{"compound": "Na2Mg3F8", "space_group": "C2/m, #12", "method": "BSE on r²SCAN", "linear dichroism in F K-edge XAS [Mb]": 0.70, "BSE core-exciton binding energy of the first F K-edge peak [eV]": 0.8}